Simulation summary

Calculations on trigonal ordered In<sub>0.5</sub>Al<sub>0.5</sub>Sb (P3m1, trigonal) ((11-20) plane strained biaxially by +1.5%) with PET-MAD-S 1.6 (machine-learned potential) yield a volume per atom of 32.7 A^3/atom.
Calculations on trigonal CaCo<sub>2</sub>As<sub>2</sub> (P-3m1, trigonal) with HSE06 yield a volume per atom of 17.2 A^3/atom.